Computed values

When GaYBa2O5 in P2_1/c is calculated with r²SCAN shifted to the HSE06 gap, the n(0) is 1.89, the ε∞ is 3.57, the optical constant n at 589 nm is 1.92, the birefringence in the long-wavelength limit is 0.018, the double refraction for 589 nm light is 0.019 and the Abbe number is 40.
We ran r²SCAN shifted to the HSE06 gap on Np2SrRb2O7 in I4/mmm and found that its n(0) is 1.93, its ε∞ is 3.74, its optical constant n at 589 nm is 1.99, its birefringence in the long-wavelength limit is 0.019, its double refraction for 589 nm light is 0.013 and its direct optical absorption onset E_onset at 1 μm⁻¹ is 3.10 eV.
We ran r²SCAN+rVV10 shifted to the HSE06 gap on SnBaSiS4 in P2_1/m and found that its n(0) is 2.50, its ε∞ is 6.26, its optical constant n at 589 nm is 2.68, its birefringence in the long-wavelength limit is 0.075, its double refraction for 589 nm light is 0.094 and its direct optical absorption onset E_onset at 1 μm⁻¹ is 2.64 eV.
We ran r²SCAN shifted to the HSE06 gap on UCuAc2S6 in C2/m and found that its n(0) is 2.86, its ε∞ is 8.16, its optical constant n at 589 nm is 2.47, its birefringence in the long-wavelength limit is 0.218, its double refraction for 589 nm light is 1.423 and its direct optical absorption onset E_onset at 1 μm⁻¹ is 1.84 eV.
We ran r²SCAN+rVV10 shifted to the HSE06 gap on K2LiLuAs2 in Ibam and found that its n(0) is 2.42, its ε∞ is 5.88, its optical constant n at 589 nm is 2.73, its birefringence in the long-wavelength limit is 0.177, its double refraction for 589 nm light is 0.283 and its direct optical absorption onset E_onset at 1 μm⁻¹ is 2.66 eV.
When Cd2YSbO6 in R3 is calculated with r²SCAN shifted to the HSE06 gap, the n(0) is 1.97, the ε∞ is 3.87, the optical constant n at 589 nm is 2.01, the birefringence in the long-wavelength limit is 0.041, the double refraction for 589 nm light is 0.044 and the Abbe number is 32.
We ran r²SCAN shifted to the HSE06 gap on NpO5As in C2/c and found that its n(0) is 1.88, its ε∞ is 3.54, its optical constant n at 589 nm is 1.93, its birefringence in the long-wavelength limit is 0.165, its double refraction for 589 nm light is 0.181 and its Abbe number is 27.
When Pb3P6O6N8 in P-3 is calculated with r²SCAN shifted to the HSE06 gap, the n(0) is 2.09, the ε∞ is 4.35, the optical constant n at 589 nm is 2.13, the birefringence in the long-wavelength limit is 0.028, the double refraction for 589 nm light is 0.030 and the Abbe number is 33.